Calculated properties

Compound, Case, Functional, Remark, Segregation energy from a substitutional site in bulk Mo (negative if bound) (most stable site) [eV]
bcc Mo symmetric tilt Σ9 (114)/[1-10] GB with Au solute, area per solute atom of 0.84 nm², PBEsol, the same calculation in r2SCAN missed its lab check, -1.27